DFT results

compound  space group  theory  result
C₁₅H₁₈N₂O₄S  P1̄, triclinic  r2SCAN+rVV10 shifted to the HSE06 gap  static refractive index n(0) 1.73; clamped-ion dielectric permittivity ε(∞) 2.98; refractive index n (λ = 589 nm) 1.77; Δn (long-wavelength limit) 0.239; optical anisotropy Δn (589 nm) 0.281; Abbe number (νd) 21
SmO(OH)  P21/m  r2SCAN shifted to the HSE06 gap  static refractive index n(0) 1.85; clamped-ion dielectric permittivity ε(∞) 3.44; refractive index n (λ = 589 nm) 1.88; Δn (long-wavelength limit) 0.054; optical anisotropy Δn (589 nm) 0.056; Abbe number (νd) 47
Rb2K2IrO4  C2/m  r2SCAN shifted to the HSE06 gap  static refractive index n(0) 1.87; clamped-ion dielectric permittivity ε(∞) 3.48; refractive index n (λ = 589 nm) 1.95; Δn (long-wavelength limit) 0.258; optical anisotropy Δn (589 nm) 0.312; direct absorption edge (α = 1 μm⁻¹) 2.38 eV
Rb₂ZnGe₂O₆  C222₁, orthorhombic  r2SCAN shifted to the HSE06 gap  static refractive index n(0) 1.67; clamped-ion dielectric permittivity ε(∞) 2.79; refractive index n (λ = 589 nm) 1.69; Δn (long-wavelength limit) 0.023; optical anisotropy Δn (589 nm) 0.024; Abbe number (νd) 46
Ag₃PdF₆  Fmmm, orthorhombic  r2SCAN shifted to the HSE06 gap  static refractive index n(0) 2.25; clamped-ion dielectric permittivity ε(∞) 5.05; Δn (long-wavelength limit) 1.064; optical anisotropy Δn (589 nm) 1.824; direct absorption edge (α = 1 μm⁻¹) 1.91 eV; theoretical absorption edge offset above Eg 0.15 eV
TlSrO₂Cl  P2₁/m, monoclinic  r2SCAN shifted to the HSE06 gap  static refractive index n(0) 1.80; clamped-ion dielectric permittivity ε(∞) 3.26; refractive index n (λ = 589 nm) 1.85; Δn (long-wavelength limit) 0.190; optical anisotropy Δn (589 nm) 0.213; Abbe number (νd) 23
La₃NTe₃  C2/m, monoclinic  r2SCAN+rVV10 shifted to the HSE06 gap  static refractive index n(0) 2.81; clamped-ion dielectric permittivity ε(∞) 7.92; refractive index n (λ = 589 nm) 3.28; Δn (long-wavelength limit) 0.105; optical anisotropy Δn (589 nm) 0.131; direct absorption edge (α = 1 μm⁻¹) 2.08 eV
K₄PoSe  P4/mmm, tetragonal  r2SCAN+rVV10 shifted to the HSE06 gap  static refractive index n(0) 1.91; clamped-ion dielectric permittivity ε(∞) 3.64; refractive index n (λ = 589 nm) 2.05; Δn (long-wavelength limit) 0.011; optical anisotropy Δn (589 nm) 0.014; direct absorption edge (α = 1 μm⁻¹) 2.55 eV
wöhlerite (Na₂Ca₄ZrNbSi₄O₁₇F)  -  r2SCAN shifted to the HSE06 gap  static refractive index n(0) 1.72; clamped-ion dielectric permittivity ε(∞) 2.94; refractive index n (λ = 589 nm) 1.74; Δn (long-wavelength limit) 0.018; optical anisotropy Δn (589 nm) 0.020; Abbe number (νd) 50
Nb₃O₇F  Cmmm, orthorhombic  r2SCAN shifted to the HSE06 gap  static refractive index n(0) 2.33; clamped-ion dielectric permittivity ε(∞) 5.42; refractive index n (λ = 589 nm) 2.44; Δn (long-wavelength limit) 0.445; optical anisotropy Δn (589 nm) 0.548; Abbe number (νd) 16
Li₂MoBr₆  R3̄, rhombohedral  r2SCAN+U+rVV10 shifted to the HSE06 gap  static refractive index n(0) 2.27; clamped-ion dielectric permittivity ε(∞) 5.14; refractive index n (λ = 589 nm) 1.99; Δn (long-wavelength limit) 0.040; optical anisotropy Δn (589 nm) 0.124; direct absorption edge (α = 1 μm⁻¹) 1.29 eV
LaAgOS  Pcca, orthorhombic  r2SCAN shifted to the HSE06 gap  static refractive index n(0) 2.45; clamped-ion dielectric permittivity ε(∞) 6.02; refractive index n (λ = 589 nm) 2.60; Δn (long-wavelength limit) 0.035; optical anisotropy Δn (589 nm) 0.044; Abbe number (νd) 13